Simulation summary

compound & symmetry & system & theory & remark & result \\
\hline
Ca$_{3}$Sr$_{3}$As$_{4}$P$_{2}$ & P$\bar{6}$2m & at 300 K & r2SCAN+rVV10 & - & frequency below which heat is carried in 100 nm grains (50%) 62 cm-1; frequency below which heat is carried in 100 nm grains (90%) 127 cm-1 \\
PbFCl-type HoSF & - & electron transport & HSE06 & - & Seebeck coefficient at 600 K (doping 1e+18 per cm³) -467 μV/K; Seebeck coefficient at 600 K (doping 1e+19 per cm³) -272 μV/K; Seebeck coefficient at 600 K (doping 1e+20 per cm³) -105 μV/K \\
LaAs2P & Pm & at 600 K & r²SCAN & metallic, and in good metals electrons carry most of the heat; the lattice part leaves out scattering by electrons, so may be too high & lattice thermal conductivity 2.6 W/(m K); isotopically pure lattice thermal conductivity 2.6 W/(m K); lattice thermal conductivity in 100 nm grains 2.1 W/(m K); lattice thermal diffusivity 1.5 mm²/s; isochoric heat capacity 1.71 MJ/(m³ K); heat capacity weighted anharmonic linewidth percent of frequency 2.7 \\
Ir$_{2}$SrP$_{2}$ & P3$_{2}$21 & - & r²SCAN & - & largest shear thickness coupling k2 7.2 %; largest clamped film e31f 1.86 C/m²; largest harvesting figure 9.4 GPa \\
ZnCd$_{2}$Te$_{2}$Se & Cmc2$_{1}$ & hole carriers & r2SCAN+SOC & - & highest power factor over relaxation time (with a coefficient of at least 100 microvolt per K, 300 K) 4.7 ×10¹⁰ W/(m K² s) \\
Ga2Se3 & I41md & at 600 K & r2SCAN+rVV10 & - & lattice thermal conductivity 1.2 W/(m K); isotopically pure lattice thermal conductivity 1.2 W/(m K); lattice thermal conductivity in 100 nm grains 0.87 W/(m K); lattice thermal diffusivity 0.83 mm²/s; isochoric heat capacity 1.49 MJ/(m³ K); heat capacity weighted anharmonic linewidth percent of frequency 4.3 \\
benitoite-type BaSnSi3O9 & - & - & r²SCAN & - & rms displacement along one axis at 0 K (Ba) 0.041 Å; rms displacement along one axis at 0 K (Sn) 0.031 Å; rms displacement along one axis at 0 K (Si) 0.040 Å; rms displacement along one axis at 0 K (O) 0.058 Å \\
GaSc$_{3}$O & Cmcm & - & r²SCAN & - & rms displacement at 298 K (Sc, a) 0.072 Å; rms displacement at 298 K (Sc, b) 0.076 Å; rms displacement at 298 K (Sc, c) 0.072 Å; rms displacement at 298 K (Ga, a) 0.099 Å; rms displacement at 298 K (Ga, b) 0.078 Å; rms displacement at 298 K (Ga, c) 0.075 Å \\